DFT results

r2SCAN+rVV10 gives GeWTe3 (P312, #149) a magnetization M of 0.0 μB per atom.
r2SCAN predicts that ZnInGeN3 (P3m1, #156) has a magnetization M of 0.0 μB per atom.
r2SCAN+U gives Cr2GeO5 (C2/c) a magnetization M of 0.0 μB per atom.
r2SCAN predicts that CaVN2 (R-3m, #166) has a magnetization M of 0.0 μB per atom.
r2SCAN predicts that NaBaAlWO6 (P4/nmm, #129) has a magnetization M of 0.0 μB per atom.
r2SCAN+rVV10 gives SrAuSb (F-43m, #216) a magnetization M of 0.0 μB per atom.
r2SCAN predicts that SrW5Si (I4/mmm, #139) has a magnetization M of 0.0 μB per atom.
HSEsol predicts that RbPaS3 (Pm-3m, #221) has a magnetization M of 0.0 μB per atom.